1. clean (110) facet of Mo, reaction MoCl5 → MoCl4* + Cl* at a full inhibitor layer of trimethoxy(propyl)silane (bound by Si(nPr)(OMe)3 → SiC5H13O2* + CH2O* + ½ H2; 2.0 per nm²), less one molecule per cell,, 1.54 nm² cell: r²SCAN+rVV10 transition-state Bader charge of the reacting Cl atom -0.64 e
2. Nb(110) with a terrace Cl coverage of 3.3 nm⁻², etch step *NbO + *Cl → NbOCl(g) (the Nb is an adatom, and takes Cl from the terrace), 1.23 nm² cell: r²SCAN+rVV10 transition-state Bader charge of the reacting Cl atom -0.74 e